First-principles data

Calculations on the (100) surface plane of Cd3TeSe2 (Imm2, no. 44) with DFT-r2SCAN yield an ionisation energy of 5.8 eV. With r²SCAN+rVV10, we obtain for the (011) surface of CsGeTaS5 (P-1) an ionisation energy of 5.5 eV. Calculations on the (51-1) surface plane of Ca5MnO6 (C2/m, no. 12) with DFT-r2SCAN yield an ionisation energy of 2.9 eV. With r²SCAN+rVV10, we obtain for the (11-20) surface plane of YAlO3 (yttrium monoaluminate) (P6_3cm, no. 185) an ionisation energy of 5.8 eV. Calculations on the (101) surface of RbCdBr3 (Pnma) with r²SCAN+rVV10 yield an ionisation energy of 6.4 eV. With DFT-r2SCAN, we obtain for the (02-21) surface of K2Cd3GeP4 (P-3m1) an ionisation energy of 3.7 eV. Calculations on the (01-12) surface plane of CaIrF6 (R-3, no. 148) with DFT-r2SCAN yield an ionisation energy of 7.0 eV. With DFT-r2SCAN, we obtain for the (10-12) surface plane of Mg2ZnO3 (P-3m1, no. 164) an ionisation energy of 5.2 eV. With DFT-r2SCAN, we obtain for the (100) surface plane of K4TeO5 (P4_2/mnm, no. 136) an ionisation energy of 3.7 eV. Calculations on the (100) surface plane of K2Cu2SnTe4 (Fmm2, no. 42) with r²SCAN+rVV10 yield an ionisation energy of 3.0 eV. Calculations on the (0001) surface of Sr5Nb4O15 (P-3c1) with DFT-r2SCAN yield an ionisation energy of 5.5 eV. Calculations on the (010) surface plane of Rb2SiAs2 (Ibam, no. 72) with DFT-r2SCAN yield an ionisation energy of 2.3 eV.